O6 Os1 Sc1 Sr1 [P312, no. 149]
functional: HSE06
theoretical energy band gap: 1.25 eV

As1 Cl3 P2 Sr6 [C2/m, no. 12]
functional: HSE06
theoretical energy band gap: 2.10 eV

O3 S1 [P21/c, no. 14]
functional: HSE06
theoretical energy band gap: 7.49 eV

CaCu5-type ThNi5
functional: r²SCAN
theoretical energy band gap: 0.00 eV
observed: band gap = 0 eV (Haucke compound, a metal, no gap)

Zn2SnSiAs4 [I-42m]
functional: HSE06
theoretical energy band gap: 0.75 eV

Co1 Hf1 La1 [P4/nmm, no. 129]
functional: r²SCAN
theoretical energy band gap: 0.00 eV

Pd(NH3)4Cl2·4NH3 [P21/c, no. 14]
functional: HSE06
theoretical energy band gap: 5.29 eV

C2 Ga1 Sb1 Sc4 [P-6m2, no. 187]
functional: r²SCAN
theoretical energy band gap: 0.00 eV

Ba1 O7 U2 [I41/amd, no. 141]
functional: HSE06
theoretical energy band gap: 4.02 eV

Gd3 Li1 S4 [Pm-3m, no. 221]
functional: HSE06
theoretical energy band gap: 0.00 eV

Pd13 Si2 [P-1, no. 2]
functional: r²SCAN
theoretical energy band gap: 0.00 eV

Mo2 Na2 O10 U1 [P212121, no. 19]
functional: HSE06
theoretical energy band gap: 4.24 eV